Li2BaS2 (space group P-3m1)
functional: r2SCAN+rVV10
magnetic moment: 0.00 μ_B/atom

TiVF6 (space group P312)
functional: r2SCAN+U
magnetic moment: 0.38 μ_B/atom

Na3Tl5S8 (space group C2)
functional: DFT (r2SCAN)
magnetic moment: 0.00 μ_B/atom

Re2O5(OH) (space group Amm2)
functional: DFT (r2SCAN)
magnetic moment: 0.00 μ_B/atom

K2PdF4 (space group C2/m)
functional: r2SCAN+rVV10
magnetic moment: 0.00 μ_B/atom

DyAu4In (space group F-43m)
functional: DFT (PBE)
remark: 4f moments left out
magnetic moment: 0.00 μ_B/atom

Na2CeAs2 (space group P-3m1)
functional: r2SCAN+rVV10
magnetic moment: 0.00 μ_B/atom

tetragonal ZrOS (space group P4/nmm)
functional: r2SCAN+D4
magnetic moment: 0.00 μ_B/atom